Al$_{2}$B$_{2}$P$_{3}$Sb (space group R3m, no. 160) by PET-OMat-S (machine-learned potential) (remark: without LO-TO splitting) => highest optical phonon frequency at Γ 727 cm⁻¹
MgCoGa$_{2}$ (space group P2$_{1}$/c, no. 14) by PBEsol (remark: without LO-TO splitting) => highest optical phonon frequency at Γ 295 cm⁻¹
Fe$_{2}$Co$_{2}$Ni (space group R3m, no. 160) by EAM (force field) (remark: without LO-TO splitting) => highest optical phonon frequency at Γ 288 cm⁻¹
Ti$_{3}$Nb$_{2}$Ru$_{5}$ (space group P4/mmm, no. 123) by PBEsol (remark: without LO-TO splitting) => highest optical phonon frequency at Γ 335 cm⁻¹
Cd2SnSiP4 (space group I-4) by PBEsol (remark: without LO-TO splitting) => highest optical phonon frequency at Γ 453 cm⁻¹
Fr$_{2}$GeAs$_{2}$ (space group Ibam, no. 72) by PET-MAD-S 1.6 (machine-learned potential) (remark: without LO-TO splitting) => highest optical phonon frequency at Γ 261 cm⁻¹
MnFeNi$_{2}$ (space group Pmmm, no. 47) by MEAM (force field) (remark: not the ground state; without LO-TO splitting) => highest optical phonon frequency at Γ 270 cm⁻¹
Ta2NiAl3 (space group P63/mmc) by EAM (force field) (remark: doubtful: it relaxed to a cell whose proportions differ from the given one's by over 8%; without LO-TO splitting) => highest optical phonon frequency at Γ 448 cm⁻¹